{"compound": "Bi2Mg3O6(OH)4 (11-1) surface", "space_group": "Cm, No. 8", "method": "r2SCAN+rVV10", "remark": "may be polar", "E_surf [J/m²]": 1.06}
{"compound": "Nb2Fe2CoSi (201) surface", "space_group": "Cmcm, No. 63", "method": "r2SCAN meta-GGA", "E_surf [J/m²]": 2.67}
{"compound": "HfAu (111) surface", "space_group": "Cmcm, No. 63", "method": "r2SCAN meta-GGA", "E_surf [J/m²]": 1.52}
{"compound": "GeS2 (100) surface", "space_group": "I213, No. 199", "method": "r2SCAN+rVV10", "E_surf [J/m²]": 0.38}